| formula | case | functional | remark | result |
|---|---|---|---|---|
| Al(dmap)Cl2 adsorbed on Al-terminated NiAl(100) | dmap: 1-dimethylamino-2-propoxide | rev-vdW-DF2 | - | adsorption-induced change in zero-point energy 0.01 eV; net atoms-in-molecules (AIM) charge of the adsorbate -1.45 e; adsorbate-induced work function change, one adsorbate per 1.49 nm² -1.32 eV; highest unscaled harmonic adsorbate frequency ω<sub>max</sub> 3060 1/cm |
| AlF on the Al-terminated (110) surface of D0₂₃ ZrAl<sub>3</sub> | - | rev-vdW-DF2 | - | adsorption-induced change in zero-point energy 0.04 eV; net atoms-in-molecules (AIM) charge of the adsorbate -0.11 e; adsorbate-induced work function change, one adsorbate per 1.47 nm² 0.37 eV; highest unscaled harmonic adsorbate frequency ω<sub>max</sub> 770 1/cm |
| Ti(N(CH3)2)3Cp adsorbed on N/Ti-terminated TiN(100) | - | rev-vdW-DF2 | - | adsorption-induced change in zero-point energy 0.07 eV; net atoms-in-molecules (AIM) charge of the adsorbate -0.68 e; adsorbate-induced work function change, one adsorbate per 1.34 nm² -0.30 eV |
| Al(Me-amd)Cl2 adsorbed on Al/Cu-terminated θ-CuAl2(101) | Me-amd: N,N'-dimethylacetamidinate | rev-vdW-DF2 | some starts fell apart, so it may be short-lived | adsorption-induced change in zero-point energy 0.03 eV; net atoms-in-molecules (AIM) charge of the adsorbate -0.40 e; adsorbate-induced work function change, one adsorbate per 1.41 nm² -0.47 eV; highest unscaled harmonic adsorbate frequency ω<sub>max</sub> 3075 1/cm |
| PtF<sub>4</sub> adsorbed on the Pt (111) facet | - | rev-vdW-DF2 | - | adsorption-induced change in zero-point energy 0.01 eV; net atoms-in-molecules (AIM) charge of the adsorbate -0.93 e; adsorbate-induced work function change, one adsorbate per 1.29 nm² 0.62 eV; highest unscaled harmonic adsorbate frequency ω<sub>max</sub> 564 1/cm |
| AlCpCl2 adsorbed on Al/Ru-terminated RuAl(110) | - | rev-vdW-DF2 | an adsorbate's ring lies on the surface, and has nearly left its metal | adsorption-induced change in zero-point energy -0.04 eV; net atoms-in-molecules (AIM) charge of the adsorbate -0.52 e; adsorbate-induced work function change, one adsorbate per 1.01 nm² -0.38 eV; highest unscaled harmonic adsorbate frequency ω<sub>max</sub> 3082 1/cm |
| AlH2(dmap) adsorbed on Al-terminated Ni2Al3(10-11) | dmap: 1-dimethylamino-2-propoxide | rev-vdW-DF2 | - | adsorption-induced change in zero-point energy 0.07 eV; net atoms-in-molecules (AIM) charge of the adsorbate -0.69 e; adsorbate-induced work function change, one adsorbate per 1.21 nm² -1.46 eV; highest unscaled harmonic adsorbate frequency ω<sub>max</sub> 3043 1/cm |
| Cu(P(CH3)3)(acac) adsorbed on Al/Cu-terminated η2-CuAl(001) (axes b < c < a) | acac: acetylacetonate | rev-vdW-DF2 | - | adsorption-induced change in zero-point energy -0.03 eV; net atoms-in-molecules (AIM) charge of the adsorbate -1.13 e; adsorbate-induced work function change, one adsorbate per 1.48 nm² -1.16 eV; highest unscaled harmonic adsorbate frequency ω<sub>max</sub> 3093 1/cm |